Computed values

Calculations on Si-H bond oxidation by HO₂⁻ in water (Si cluster model SiH₂(SiH₃)-H) (1 M etchant, +3 explicit H2O, multi-step oxidation) with ωB97M-V/SMD//B3LYP-D4 (remark: this method missed its lab check) yield a gas-phase electronic part of the Gibbs energy barrier at 25 °C of -24.1 kJ/mol, a continuum solvation part of the Gibbs energy barrier at 25 °C of 60.2 kJ/mol, a zero-point part of the Gibbs energy barrier at 25 °C of 2.0 kJ/mol, a thermal enthalpy part of the Gibbs energy barrier at 25 °C of 1.0 kJ/mol and an entropic (-TΔS) part of the Gibbs energy barrier at 25 °C of 45.6 kJ/mol.
With ωB97M-V/SMD//B3LYP-D4, we obtain for the aqueous cleavage of the Si-O bond of Si(OSiH3)F2-OSiH3 (a cluster model of SiO2) by water (helped by acetic acid) (associative attack at 1 molar etchant, with 3 more water molecules included explicitly) (remark: this method missed its lab check) a gas-phase electronic part of the Gibbs energy barrier at 25 °C of 41.1 kJ/mol, a continuum solvation part of the Gibbs energy barrier at 25 °C of -54.4 kJ/mol, a zero-point part of the Gibbs energy barrier at 25 °C of -2.9 kJ/mol, a thermal enthalpy part of the Gibbs energy barrier at 25 °C of -4.1 kJ/mol and an entropic (-TΔS) part of the Gibbs energy barrier at 25 °C of 66.8 kJ/mol.
Calculations on Si–N bond cleavage in SiH₃-NHSiH₃ (H-rich nitride or polysilazane model cluster) via acidic hydrolysis with aqueous H₃O⁺ (associative attack at 1 molar etchant, with 3 more water molecules included explicitly) with ωB97M-V/SMD//B3LYP-D4 (remark: this method missed its lab check; rough, as its top isn't a saddle; ωB97M-V's Si-N barriers are far below those from measured etch rates) yield a gas-phase electronic part of the Gibbs energy barrier at 25 °C of -61.0 kJ/mol, a continuum solvation part of the Gibbs energy barrier at 25 °C of 47.1 kJ/mol, a zero-point part of the Gibbs energy barrier at 25 °C of 7.3 kJ/mol, a thermal enthalpy part of the Gibbs energy barrier at 25 °C of 1.3 kJ/mol and an entropic (-TΔS) part of the Gibbs energy barrier at 25 °C of 44.1 kJ/mol.
With ωB97M-V/SMD//B3LYP-D4, we obtain for aqueous-phase scission of the silicon–oxygen bond in Si(OSiH₃)(OH)₂-OH (a molecular model for SiO₂) by the HF₂⁻ ion (associative attack at 1 molar etchant, with 3 more water molecules included explicitly) (remark: this method missed its lab check) a gas-phase electronic part of the Gibbs energy barrier at 25 °C of -96.9 kJ/mol, a continuum solvation part of the Gibbs energy barrier at 25 °C of 74.8 kJ/mol, a zero-point part of the Gibbs energy barrier at 25 °C of 10.3 kJ/mol, a thermal enthalpy part of the Gibbs energy barrier at 25 °C of -3.6 kJ/mol and an entropic (-TΔS) part of the Gibbs energy barrier at 25 °C of 61.6 kJ/mol.
With ωB97M-V/SMD//B3LYP-D4, we obtain for Si–O scission (cluster: Si(CH₃)(OH)₂-OSiH₃, model for: low-k OSG, etchant: aq. H₂F₃⁻) (associative attack at 1 molar etchant, with 3 more water molecules included explicitly) (remark: this method missed its lab check) a gas-phase electronic part of the Gibbs energy barrier at 25 °C of -73.6 kJ/mol, a continuum solvation part of the Gibbs energy barrier at 25 °C of 57.8 kJ/mol, a zero-point part of the Gibbs energy barrier at 25 °C of 11.7 kJ/mol, a thermal enthalpy part of the Gibbs energy barrier at 25 °C of -0.7 kJ/mol and an entropic (-TΔS) part of the Gibbs energy barrier at 25 °C of 56.6 kJ/mol.
Calculations on the aqueous cleavage of the Si-N bond of Si(NH2)3-NHSi(OH)3 (a cluster model of silicon nitride) by HF with H3O⁺ (3 further explicit waters, etchant at 1 mol/L, its parts already together, associative path) with ωB97M-V/SMD//B3LYP-D4 (remark: this method missed its lab check; probably overstates the barrier, as another protonated group would leave first; another path, with a much lower barrier, may be taken instead; ωB97M-V's Si-N barriers are far below those from measured etch rates) yield a gas-phase electronic part of the Gibbs energy barrier at 25 °C of 171.8 kJ/mol, a continuum solvation part of the Gibbs energy barrier at 25 °C of -88.6 kJ/mol, a zero-point part of the Gibbs energy barrier at 25 °C of -12.4 kJ/mol, a thermal enthalpy part of the Gibbs energy barrier at 25 °C of -1.5 kJ/mol and an entropic (-TΔS) part of the Gibbs energy barrier at 25 °C of 4.1 kJ/mol.
With ωB97M-V/SMD//B3LYP-D4, we obtain for the reaction of water with Si(OH)₃–CH₂CH₂SiH₃ (model compound for SiC or SiCO) that cleaves the Si–C linkage in aqueous solution (+3 explicit H2O, pure H2O, direct, no adduct) (remark: this method missed its lab check) a gas-phase electronic part of the Gibbs energy barrier at 25 °C of 152.6 kJ/mol, a continuum solvation part of the Gibbs energy barrier at 25 °C of -2.9 kJ/mol, a zero-point part of the Gibbs energy barrier at 25 °C of 1.3 kJ/mol, a thermal enthalpy part of the Gibbs energy barrier at 25 °C of -4.4 kJ/mol and an entropic (-TΔS) part of the Gibbs energy barrier at 25 °C of 54.1 kJ/mol.
Calculations on the breaking of the silicon-silicon bond in SiH₂(OH)-Si(SiH₃)₃ (a molecular model of silicon) by the HF₂⁻ ion in water (associative attack at 1 molar etchant, with 3 more water molecules included explicitly) with ωB97M-V/SMD//B3LYP-D4 (remark: this method missed its lab check) yield a gas-phase electronic part of the Gibbs energy barrier at 25 °C of -77.3 kJ/mol, a continuum solvation part of the Gibbs energy barrier at 25 °C of 57.3 kJ/mol, a zero-point part of the Gibbs energy barrier at 25 °C of 8.1 kJ/mol, a thermal enthalpy part of the Gibbs energy barrier at 25 °C of -0.8 kJ/mol and an entropic (-TΔS) part of the Gibbs energy barrier at 25 °C of 56.9 kJ/mol.
Calculations on the aqueous cleavage of the Si-Si bond of SiHF-Si on an edge of a ten-atom cage cut from silicon and capped with H, as on a (100) face (a cluster model of silicon) by F⁻ (3 further explicit waters, etchant at 1 mol/L, associative path) with ωB97M-V/SMD//B3LYP-D4 (remark: this method missed its lab check; B3LYP-D4 and ωB97M-V disagree, so the saddle may be misplaced) yield a gas-phase electronic part of the Gibbs energy barrier at 25 °C of -128.5 kJ/mol, a continuum solvation part of the Gibbs energy barrier at 25 °C of 114.0 kJ/mol, a zero-point part of the Gibbs energy barrier at 25 °C of -0.4 kJ/mol, a thermal enthalpy part of the Gibbs energy barrier at 25 °C of -3.6 kJ/mol and an entropic (-TΔS) part of the Gibbs energy barrier at 25 °C of 65.4 kJ/mol.
With ωB97M-V/SMD//B3LYP-D4, we obtain for the aqueous cleavage of the Si-Si bond of Si(SiH3)2F-SiH3 (a cluster model of silicon) by F⁻ (3 further explicit waters, etchant at 1 mol/L, associative path) (remark: this method missed its lab check) a gas-phase electronic part of the Gibbs energy barrier at 25 °C of -53.0 kJ/mol, a continuum solvation part of the Gibbs energy barrier at 25 °C of 68.9 kJ/mol, a zero-point part of the Gibbs energy barrier at 25 °C of -1.5 kJ/mol, a thermal enthalpy part of the Gibbs energy barrier at 25 °C of -2.7 kJ/mol and an entropic (-TΔS) part of the Gibbs energy barrier at 25 °C of 60.0 kJ/mol.
Calculations on aqueous-phase scission of the silicon–oxygen bond in SiF₃-OSi(OSiH₃)₃ (a molecular model for SiO₂) by the OH⁻ ion (associative attack at 1 molar etchant, with 3 more water molecules included explicitly) with ωB97M-V/SMD//B3LYP-D4 (remark: this method missed its lab check) yield a gas-phase electronic part of the Gibbs energy barrier at 25 °C of 143.7 kJ/mol, a continuum solvation part of the Gibbs energy barrier at 25 °C of -71.6 kJ/mol, a zero-point part of the Gibbs energy barrier at 25 °C of -9.9 kJ/mol, a thermal enthalpy part of the Gibbs energy barrier at 25 °C of -7.0 kJ/mol and an entropic (-TΔS) part of the Gibbs energy barrier at 25 °C of 14.1 kJ/mol.
Calculations on the aqueous cleavage of the Si-N bond of SiF3-NHSiH3 (a cluster model of silicon nitride) by HF2⁻ (3 further explicit waters, etchant at 1 mol/L, associative path) with ωB97M-V/SMD//B3LYP-D4 (remark: this method missed its lab check; ωB97M-V's Si-N barriers are far below those from measured etch rates) yield a gas-phase electronic part of the Gibbs energy barrier at 25 °C of 30.2 kJ/mol, a continuum solvation part of the Gibbs energy barrier at 25 °C of 7.9 kJ/mol, a zero-point part of the Gibbs energy barrier at 25 °C of -8.1 kJ/mol, a thermal enthalpy part of the Gibbs energy barrier at 25 °C of 2.3 kJ/mol and an entropic (-TΔS) part of the Gibbs energy barrier at 25 °C of -6.5 kJ/mol.
With ωB97M-V/SMD//B3LYP-D4, we obtain for the aqueous cleavage of the Si-O bond of Si(OH)3-OSiH3 (a cluster model of SiO2) by HF2⁻ (4 further explicit waters, etchant at 1 mol/L, associative path) (remark: this method missed its lab check) a gas-phase electronic part of the Gibbs energy barrier at 25 °C of -99.3 kJ/mol, a continuum solvation part of the Gibbs energy barrier at 25 °C of 71.0 kJ/mol, a zero-point part of the Gibbs energy barrier at 25 °C of 18.6 kJ/mol, a thermal enthalpy part of the Gibbs energy barrier at 25 °C of -6.8 kJ/mol and an entropic (-TΔS) part of the Gibbs energy barrier at 25 °C of 67.8 kJ/mol.
With ωB97M-V/SMD//B3LYP-D4, we obtain for the rupture of the Si–N linkage of SiH(OH)₂–NHSiH₃ (a molecular model of silicon nitride) on reaction with the F⁻ ion in water (associative attack at 1 molar etchant, with 3 more water molecules included explicitly) (remark: this method missed its lab check; ωB97M-V's Si-N barriers are far below those from measured etch rates) a gas-phase electronic part of the Gibbs energy barrier at 25 °C of -69.1 kJ/mol, a continuum solvation part of the Gibbs energy barrier at 25 °C of 58.1 kJ/mol, a zero-point part of the Gibbs energy barrier at 25 °C of 10.0 kJ/mol, a thermal enthalpy part of the Gibbs energy barrier at 25 °C of -8.7 kJ/mol and an entropic (-TΔS) part of the Gibbs energy barrier at 25 °C of 73.9 kJ/mol.
With ωB97M-V/SMD//B3LYP-D4, we obtain for the aqueous cleavage of the Si-N bond of Si(OH)3-N(SiH3)2 (a cluster model of silicon nitride) by NH2OH (by its O) (associative attack at 1 molar etchant, with 3 more water molecules included explicitly) (remark: this method missed its lab check; ωB97M-V's Si-N barriers are far below those from measured etch rates) a gas-phase electronic part of the Gibbs energy barrier at 25 °C of 1.0 kJ/mol, a continuum solvation part of the Gibbs energy barrier at 25 °C of 18.2 kJ/mol, a zero-point part of the Gibbs energy barrier at 25 °C of 4.3 kJ/mol, a thermal enthalpy part of the Gibbs energy barrier at 25 °C of -3.9 kJ/mol and an entropic (-TΔS) part of the Gibbs energy barrier at 25 °C of 63.4 kJ/mol.
With ωB97M-V/SMD//B3LYP-D4, we obtain for hydrolysis of the In–O bond in the In₂O₃ cluster model InF₂(H₂O)-OIn(OH)₂(H₂O) by H2O in aqueous solution (3 extra explicit H2O, pure water, hydrolysis reaction) (remark: this method missed its lab check; the metal has fewer neighbors than in many solids, so may react far more easily than its film; the metal may hold too few waters; ωB97M-V's barriers on metals are below measured ones; forms with a further bridge, which can be much lower, were left out) a gas-phase electronic part of the Gibbs energy barrier at 25 °C of 41.0 kJ/mol, a continuum solvation part of the Gibbs energy barrier at 25 °C of 13.8 kJ/mol, a zero-point part of the Gibbs energy barrier at 25 °C of -3.2 kJ/mol, a thermal enthalpy part of the Gibbs energy barrier at 25 °C of -2.2 kJ/mol and an entropic (-TΔS) part of the Gibbs energy barrier at 25 °C of 3.2 kJ/mol.
With ωB97M-V/SMD//B3LYP-D4, we obtain for Si-N bond breaking by H2O (H₃PO₄-assisted, aqueous, Si3N4 cluster model Si(NHSiH₃)₃-NH₂) (associative attack at 1 molar etchant, with 3 more water molecules included explicitly) (remark: this method missed its lab check; ωB97M-V's Si-N barriers are far below those from measured etch rates) a gas-phase electronic part of the Gibbs energy barrier at 25 °C of -33.8 kJ/mol, a continuum solvation part of the Gibbs energy barrier at 25 °C of 90.2 kJ/mol, a zero-point part of the Gibbs energy barrier at 25 °C of -3.7 kJ/mol, a thermal enthalpy part of the Gibbs energy barrier at 25 °C of -1.8 kJ/mol and an entropic (-TΔS) part of the Gibbs energy barrier at 25 °C of 3.0 kJ/mol.
Calculations on the aqueous cleavage of the Al-O bond of [Al(OH)(H2O)4-OH2]²⁺ by water (3 further explicit waters, in pure water, water exchange) with ωB97M-V/SMD//B3LYP-D4 (remark: this method missed its lab check; continuum solvation is poor at so high a charge; ωB97M-V's barriers on metals are below measured ones) yield a gas-phase electronic part of the Gibbs energy barrier at 25 °C of 47.4 kJ/mol, a continuum solvation part of the Gibbs energy barrier at 25 °C of -5.8 kJ/mol, a zero-point part of the Gibbs energy barrier at 25 °C of -6.1 kJ/mol, a thermal enthalpy part of the Gibbs energy barrier at 25 °C of 2.2 kJ/mol and an entropic (-TΔS) part of the Gibbs energy barrier at 25 °C of -6.1 kJ/mol.
With ωB97M-V/SMD//B3LYP-D4, we obtain for the cleavage of the Sn–O bond in the tin-oxo resist model cluster Sn(CH₃)(OH)₂-OSn(OH)₂CH₃ by aqueous HBr (with 3 extra waters treated explicitly, 1 mol L⁻¹ preassembled etchant, metal first coordinates the incoming group) (remark: this method missed its lab check; rough, as its top isn't a saddle; the metal has fewer neighbors than in many solids, so may react far more easily than its film; the metal may hold too few waters; ωB97M-V's barriers on metals are below measured ones; forms with a further bridge, which can be much lower, were left out) a gas-phase electronic part of the Gibbs energy barrier at 25 °C of 40.0 kJ/mol, a continuum solvation part of the Gibbs energy barrier at 25 °C of 11.0 kJ/mol, a zero-point part of the Gibbs energy barrier at 25 °C of -4.2 kJ/mol, a thermal enthalpy part of the Gibbs energy barrier at 25 °C of 0.0 kJ/mol and an entropic (-TΔS) part of the Gibbs energy barrier at 25 °C of -2.1 kJ/mol.
Calculations on hydrolysis of the Ge–O bond in the GeO₂ cluster model GeCl₃-OGeH₃ by H2O in aqueous solution (3 additional explicit water molecules, pure water, associative mechanism) with ωB97M-V/SMD//B3LYP-D4 (remark: this method missed its lab check; the vibrations don't confirm a saddle) yield a gas-phase electronic part of the Gibbs energy barrier at 25 °C of -9.1 kJ/mol, a continuum solvation part of the Gibbs energy barrier at 25 °C of -7.7 kJ/mol, a zero-point part of the Gibbs energy barrier at 25 °C of 7.0 kJ/mol, a thermal enthalpy part of the Gibbs energy barrier at 25 °C of -1.0 kJ/mol and an entropic (-TΔS) part of the Gibbs energy barrier at 25 °C of 50.2 kJ/mol.
With ωB97M-V/SMD//B3LYP-D4, we obtain for aqueous Si-N scission with F⁻ as the etching species (Si(OH)₃-NHBH₂ cluster for SiBN) (associative attack at 1 molar etchant, with 3 more water molecules included explicitly) (remark: this method missed its lab check; ωB97M-V's Si-N barriers are far below those from measured etch rates) a gas-phase electronic part of the Gibbs energy barrier at 25 °C of -78.3 kJ/mol, a continuum solvation part of the Gibbs energy barrier at 25 °C of 101.8 kJ/mol, a zero-point part of the Gibbs energy barrier at 25 °C of 11.5 kJ/mol, a thermal enthalpy part of the Gibbs energy barrier at 25 °C of -5.6 kJ/mol and an entropic (-TΔS) part of the Gibbs energy barrier at 25 °C of 65.9 kJ/mol.
Calculations on the aqueous cleavage of the P-O bond of PO(OH)2-OPO(OH)2 (a cluster model of phosphosilicate glass) by HF2⁻ (3 further explicit waters, etchant at 1 mol/L, associative path) with ωB97M-V/SMD//B3LYP-D4 (remark: this method missed its lab check) yield a gas-phase electronic part of the Gibbs energy barrier at 25 °C of 44.6 kJ/mol, a continuum solvation part of the Gibbs energy barrier at 25 °C of 34.1 kJ/mol, a zero-point part of the Gibbs energy barrier at 25 °C of 5.1 kJ/mol, a thermal enthalpy part of the Gibbs energy barrier at 25 °C of -0.3 kJ/mol and an entropic (-TΔS) part of the Gibbs energy barrier at 25 °C of 0.6 kJ/mol.
With ωB97M-V/SMD//B3LYP-D4, we obtain for Si-N bond breaking by H2O (H₂SO₄-assisted, aqueous, Si3N4 cluster model Si(NH₂)₂(OH)-NHSiH₃) (3 additional explicit water molecules, 1 M preassociated etchant, associative pathway) (remark: this method missed its lab check; probably overstates the barrier, as another protonated group would leave first; ωB97M-V's Si-N barriers are far below those from measured etch rates) a gas-phase electronic part of the Gibbs energy barrier at 25 °C of 8.7 kJ/mol, a continuum solvation part of the Gibbs energy barrier at 25 °C of 45.7 kJ/mol, a zero-point part of the Gibbs energy barrier at 25 °C of -11.3 kJ/mol, a thermal enthalpy part of the Gibbs energy barrier at 25 °C of 0.3 kJ/mol and an entropic (-TΔS) part of the Gibbs energy barrier at 25 °C of -1.3 kJ/mol.
With ωB97M-V/SMD//B3LYP-D4, we obtain for the oxidation of the Si–H bond in SiH₃-H by peracetic acid in aqueous solution (extra explicit H2O: 3, etchant: 1 mol/L, mechanism: one-step oxidation) (remark: this method missed its lab check) a gas-phase electronic part of the Gibbs energy barrier at 25 °C of 111.8 kJ/mol, a continuum solvation part of the Gibbs energy barrier at 25 °C of -19.9 kJ/mol, a zero-point part of the Gibbs energy barrier at 25 °C of 2.3 kJ/mol, a thermal enthalpy part of the Gibbs energy barrier at 25 °C of -2.7 kJ/mol and an entropic (-TΔS) part of the Gibbs energy barrier at 25 °C of 45.4 kJ/mol.
Calculations on the aqueous cleavage of the Si-H bond of Si(SiH3)(OH)2-H (a cluster model of silicon) by HF2⁻ (3 further explicit waters, etchant at 1 mol/L, associative path) with ωB97M-V/SMD//B3LYP-D4 (remark: this method missed its lab check) yield a gas-phase electronic part of the Gibbs energy barrier at 25 °C of -76.9 kJ/mol, a continuum solvation part of the Gibbs energy barrier at 25 °C of 63.8 kJ/mol, a zero-point part of the Gibbs energy barrier at 25 °C of 9.7 kJ/mol, a thermal enthalpy part of the Gibbs energy barrier at 25 °C of -1.8 kJ/mol and an entropic (-TΔS) part of the Gibbs energy barrier at 25 °C of 54.4 kJ/mol.
With ωB97M-V/SMD//B3LYP-D4, we obtain for the aqueous cleavage of the Si-H bond of Si(SiH3)3-H (a cluster model of silicon) by water (helped by F⁻) (associative attack at 1 molar etchant, with 3 more water molecules included explicitly) (remark: this method missed its lab check) a gas-phase electronic part of the Gibbs energy barrier at 25 °C of 16.7 kJ/mol, a continuum solvation part of the Gibbs energy barrier at 25 °C of 62.6 kJ/mol, a zero-point part of the Gibbs energy barrier at 25 °C of -2.4 kJ/mol, a thermal enthalpy part of the Gibbs energy barrier at 25 °C of 0.9 kJ/mol and an entropic (-TΔS) part of the Gibbs energy barrier at 25 °C of 52.8 kJ/mol.
Calculations on In–As bond cleavage in In(OH)₂(H₂O)-AsH₂ (a cluster model of InAs) by H₂SO₄ in aqueous solution (with 3 extra waters treated explicitly, 1 mol L⁻¹ preassembled etchant, metal first coordinates the incoming group) with ωB97M-V/SMD//B3LYP-D4 (remark: this method missed its lab check; the metal has fewer neighbors than in many solids, so may react far more easily than its film; the metal may hold too few waters; ωB97M-V's barriers on metals are below measured ones) yield a gas-phase electronic part of the Gibbs energy barrier at 25 °C of 145.0 kJ/mol, a continuum solvation part of the Gibbs energy barrier at 25 °C of -37.5 kJ/mol, a zero-point part of the Gibbs energy barrier at 25 °C of -14.9 kJ/mol, a thermal enthalpy part of the Gibbs energy barrier at 25 °C of -1.9 kJ/mol and an entropic (-TΔS) part of the Gibbs energy barrier at 25 °C of 3.9 kJ/mol.
With ωB97M-V/SMD//B3LYP-D4, we obtain for the aqueous cleavage of the Si-H bond of SiH(SiH3)2-H (a cluster model of silicon) by HF with HCl (3 more waters included explicitly, 1 mol dm⁻³ etchant with its components already associated, proceeds directly with no adduct) (remark: this method missed its lab check) a gas-phase electronic part of the Gibbs energy barrier at 25 °C of 50.1 kJ/mol, a continuum solvation part of the Gibbs energy barrier at 25 °C of -3.2 kJ/mol, a zero-point part of the Gibbs energy barrier at 25 °C of -0.5 kJ/mol, a thermal enthalpy part of the Gibbs energy barrier at 25 °C of 1.7 kJ/mol and an entropic (-TΔS) part of the Gibbs energy barrier at 25 °C of 47.8 kJ/mol.
Calculations on aqueous-phase scission of the gallium–phosphorus bond in GaCl₂(H₂O)-PH₂ (a molecular model for GaP) by the OH⁻ ion (hydrolytic pathway, 1 M etchant, 3 added explicit waters) with ωB97M-V/SMD//B3LYP-D4 (remark: this method missed its lab check; the metal has fewer neighbors than in many solids, so may react far more easily than its film; the metal may hold too few waters; ωB97M-V's barriers on metals are below measured ones) yield a gas-phase electronic part of the Gibbs energy barrier at 25 °C of 138.6 kJ/mol, a continuum solvation part of the Gibbs energy barrier at 25 °C of -24.3 kJ/mol, a zero-point part of the Gibbs energy barrier at 25 °C of -6.9 kJ/mol, a thermal enthalpy part of the Gibbs energy barrier at 25 °C of -1.3 kJ/mol and an entropic (-TΔS) part of the Gibbs energy barrier at 25 °C of 1.7 kJ/mol.
Calculations on the aqueous cleavage of the Si-N bond of Si(CH2SiH3)(OH)2-NHSiH3 (a cluster model of SiCN) by F⁻ (3 further explicit waters, etchant at 1 mol/L, associative path) with ωB97M-V/SMD//B3LYP-D4 (remark: this method missed its lab check; ωB97M-V's Si-N barriers are far below those from measured etch rates) yield a gas-phase electronic part of the Gibbs energy barrier at 25 °C of -67.3 kJ/mol, a continuum solvation part of the Gibbs energy barrier at 25 °C of 67.9 kJ/mol, a zero-point part of the Gibbs energy barrier at 25 °C of 11.6 kJ/mol, a thermal enthalpy part of the Gibbs energy barrier at 25 °C of -9.1 kJ/mol and an entropic (-TΔS) part of the Gibbs energy barrier at 25 °C of 77.4 kJ/mol.
With ωB97M-V/SMD//B3LYP-D4, we obtain for the aqueous-phase Si-Si bond-breaking reaction of HF with Si(SiH₃)(SnH₃)(OH)-SiH₃ (a model compound for SiGeSn) (associative attack at 1 molar etchant, with 3 more water molecules included explicitly) (remark: this method missed its lab check; a structure keeps a stray imaginary mode) a gas-phase electronic part of the Gibbs energy barrier at 25 °C of 78.5 kJ/mol, a continuum solvation part of the Gibbs energy barrier at 25 °C of -39.1 kJ/mol, a zero-point part of the Gibbs energy barrier at 25 °C of 2.8 kJ/mol, a thermal enthalpy part of the Gibbs energy barrier at 25 °C of 0.1 kJ/mol and an entropic (-TΔS) part of the Gibbs energy barrier at 25 °C of 51.8 kJ/mol.
With ωB97M-V/SMD//B3LYP-D4, we obtain for B–N bond cleavage in B(OH)₂-NHSiH₃ (a cluster model of SiBN) by HF in aqueous solution (associative attack at 1 molar etchant, with 3 more water molecules included explicitly) (remark: this method missed its lab check) a gas-phase electronic part of the Gibbs energy barrier at 25 °C of 43.9 kJ/mol, a continuum solvation part of the Gibbs energy barrier at 25 °C of -22.1 kJ/mol, a zero-point part of the Gibbs energy barrier at 25 °C of 1.9 kJ/mol, a thermal enthalpy part of the Gibbs energy barrier at 25 °C of 0.9 kJ/mol and an entropic (-TΔS) part of the Gibbs energy barrier at 25 °C of 47.5 kJ/mol.